DFT results

When a (110)-oriented Fe4Ni3 surface (C2/m, no. 12) (film thickness 7.9 Å) is calculated with RPBE, the mean density of states in a window of roughly ±0.2 eV centred on E_F is 1.023 states/eV per atom, the near-E_F spin polarization is -67.69 % and the highest spin magnetic moment among all atomic sites is 2.834 μB. When the (001) surface of orthorhombic LaScO3 (Pnma) (11.3 Å film) is calculated with PBEsol, the ionization energy is 5.57 eV. When CsLuS2 (P63/mmc, no. 194) is calculated with PBE+D3(BJ), the computed largest spacing between adjacent energy levels near the Fermi level is 2.260 eV and the computed HOMO-LUMO gap is 2.260 eV. We ran PBE on a (100)-oriented MnFeGe4 surface (I422, no. 97) (film thickness 11.9 Å) and found that its mean nearest-neighbour (NN) spacing is 2.446 angstrom, its film thickness (nucleus to nucleus) is 11.01 angstrom and its min. internuclear distance is 2.367 angstrom. When a (100)-oriented Y2AlSi2 surface (Immm, no. 71) (film thickness 8.2 Å) is calculated with PBEsol (remark: doubtful), the mean density of states in a window of roughly ±0.2 eV centred on E_F is 0.741 states/eV per atom. When the (100) surface of Zr3Ga2 (P4/mbm) (7.3 Å film) is calculated with PET-MAD-S 1.6 (machine-learned potential), the surface energy per unit area is 2.10 J/m2. We ran r²SCAN on Be3Mg (P-6m2) and found that its mean density of states in a window of roughly ±0.4 eV centred on E_F is 0.148 states/eV per atom, its shear modulus (VRH average) is 74.02 GPa, its E_Hill is 170.3 GPa, its C11 is 154.9 GPa, its C12 is 52.12 GPa and its C13 is 25.02 GPa. We ran PET-OMat-S+D3(BJ) (machine-learned potential) on neutral Na on the Sb site in NaAg2SbS4 (I-42m, no. 121) (32-atom cell, chemical potentials of the pure elements) (remark: doubtful: it relaxed to a cell whose proportions differ from the given one's by over 8%) and found that its formation enthalpy is 2.68 eV. When neutral Li on the Ta site in ordered LiTa0.5Nb0.5O3 (R3, no. 146) (calculated in a cell of 40 atoms) is calculated with PBEsol, the total spin magnetic moment of the cell is 4 μB and the highest spin magnetic moment among all atomic sites is 0.777 μB. We ran PBE on substitutional Zn on the Ga site in GaSb (1-in-16 replacement) (remark: doubtful) and found that its energy of substitution is 0.26 eV. When a (010)-oriented In2AlP3 surface (Imm2, no. 44) (film thickness 12.2 Å) is calculated with PBE+D3(BJ) (remark: doubtful: it includes the strain energy of another functional's geometry), the surface energy per unit area is 0.87 J/m2. We ran LDA on TaTi3 (Fm-3m, no. 225) (remark: doubtful: it includes the strain energy of another functional's geometry) and found that its ΔH_mix from the Im-3m end members Ta and Ti is 9.033 meV atom⁻¹. We ran PBEsol on HfSiN2O (P21, no. 4) and found that its computed largest spacing between adjacent energy levels near the Fermi level is 3.635 eV and its computed HOMO-LUMO gap is 3.635 eV. When a (100)-oriented ordered Si1.5Ge0.5C surface (Imm2, no. 44) (film thickness 9.6 Å) is calculated with RPBE+D3, the computed bandgap is 0.60 eV. We ran r²SCAN on a neutral O vacancy defect (4-fold site) in MgTiO3 (C2/m, no. 12) (calculated in a cell of 30 atoms) and found that its mean outward NN displacement Δr around the defect is 0.039 angstrom and its maximum displacement of a host atom from its unrelaxed position is 0.101 angstrom. We ran LDA on a (001)-oriented ZrTi2N3 surface (Immm, no. 71) (film thickness 13.8 Å) (remark: doubtful: it includes the strain energy of another functional's geometry) and found that its surface energy per unit area is 3.22 J/m2.